Calculated properties

Calculations on cubic ScNiCuIn [F-43m] with r2SCAN yield an unscreened Drude ħω_p of 4.78 eV, a lowest bulk plasmon energy of 13.19 eV, a plasmonic FOM (−Re ε/Im ε) at 633 nm of 0.56, a solar absorptance of an opaque sample of 42 %, a VLT (10 nm film) of 40 % and an average imaginary part of the interband relative permittivity (800–2500 nm) of 31.
With r²SCAN+rVV10, we obtain for tetragonal LaInSb2 [P4/mmm] a 5p-projected electron count per In site in the occupied bands of 1.7, a 5s-projected electron count per Sb site in the occupied bands of 1.6, a Sb 5s-band center vs. EF (occupied states) of -9.18 eV, a 5p-projected electron count per Sb site in the occupied bands of 3.2 and a Sb 5p-band center vs. EF (occupied states) of -2.76 eV.
With HSE06, we obtain for monoclinic Ni2RhTe2 [P2_1/m] a max. abs. magnetic moment per Ni atom (within atomic spheres) of 0.74 Bohr magnetons and a max. abs. magnetic moment per Rh atom (within atomic spheres) of 0.27 Bohr magnetons.
Calculations on tetragonal Y5ScCu4 [P4/mmm] with r2SCAN yield a mean Bader basin volume V_Bader of Y of 18.6 Å3, a mean Bader basin volume V_Bader of Sc of 30.2 Å3 and a mean Bader basin volume V_Bader of Cu of 25.6 Å3.
Calculations on TlMn3Br8 [R-3m] with r²SCAN+U+rVV10 yield a dNN(Mn–Br) of 2.70 Å and a dNN(Tl–Br) of 2.92 Å.
Calculations on triclinic Ag3(PO4)2 [P-1] with r2SCAN yield a formation energy from the elements of -1.37 eV/atom.
With r2SCAN, we obtain for Rh2ZnGa [Fm-3m] a density of states at the Fermi level of 0.27 per eV per atom.
Calculations on tetragonal Li2CaLuF8 [I-4] with r2SCAN yield a mean Bader basin volume V_Bader of Li of 3.0 Å3, a mean Bader basin volume V_Bader of Ca of 11.1 Å3, a mean Bader basin volume V_Bader of Lu of 10.7 Å3 and a mean Bader basin volume V_Bader of F of 14.2 Å3.
With r2SCAN, we obtain for orthorhombic Ca3Ni2Ga9 [Immm] a 3d-projected electron count per Ni site in the occupied bands of 8.9, a Ni 3d-band center vs. EF (occupied states) of -1.76 eV, a 4s-projected electron count per Ga site in the occupied bands of 1.1, a Ga 4s-band center vs. EF (occupied states) of -6.77 eV, a 4p-projected electron count per Ga site in the occupied bands of 2.4 and a Ga 4p-band center vs. EF (occupied states) of -3.26 eV.
Calculations on rhombohedral SrCu2Zn [R3m] with r2SCAN yield an unscreened Drude ħω_p of 5.90 eV, a lowest bare plasma energy over all polarisations of 3.40 eV, a lowest bulk plasmon energy of 7.51 eV, a plasmonic FOM (−Re ε/Im ε) at 633 nm of 1.8, a solar absorptance of an opaque sample of 29 % and a VLT (10 nm film) of 54 %.
Calculations on hexagonal Zr6RuBi2 [P-62m] with r2SCAN yield a cell volume per atom of 22.6 Å³ per atom.
With r2SCAN, we obtain for cubic V6PdGa [Pm-3] a shear modulus G of 84.4 GPa, a Young's modulus E of 215 GPa, a Poisson's ratio ν of 0.27, a mass per unit volume of 7.26 g/cm3, a bulk modulus of 157 GPa and an elastic anisotropy index Aᵁ of 0.28.